Computed values

Crystal & Space group & Functional & Remark & Magnetic moment per atom [Bohr magnetons per atom] \\
\hline
Y2Pt2HgPb2 & P-4m2 & r²SCAN & - & 0.00 \\
La(CO3)F & P-62m & PBE0 & - & 0.00 \\
monoclinic Ca4Pd2Pt3Au3 & C2/m & r²SCAN & - & 0.00 \\
ZrIrSb & F-43m & r2SCAN+rVV10 & - & 0.00 \\
monoclinic trinickel tellurate (Ni3TeO6) & C2 & r2SCAN+U & - & 0.00 \\
hexagonal Tc3Ru & P63/mmc & r²SCAN & - & 0.00 \\
GaTaO4 & Pnc2 & r2SCAN+rVV10 & - & 0.00 \\
hexagonal KZnSb & P-6m2 & r²SCAN & - & 0.00 \\
Cu2Ni3SnS6 & P1 & r²SCAN & - & 0.00 \\
Sr2YCu2NbO8 & P4/mmm & r²SCAN & - & 0.00 \\
K6TiTe4 & P63mc & r²SCAN & the magnetic order is undecided & 0.18 \\
wurtz-kesterite Li2ZnGeSe4 & - & r2SCAN+rVV10 & - & 0.00 \\
tetragonal VRe4B3 & I4/mcm & r²SCAN & - & 0.00 \\
hexagonal Ac3AgSnS7 & P63 & HSE & - & 0.00 \\
TiS & R-3m & r²SCAN & - & 0.00 \\
cubic caesium hexafluorotantalate (CsTaF6) & Fm-3m & HSE & - & 0.00 \\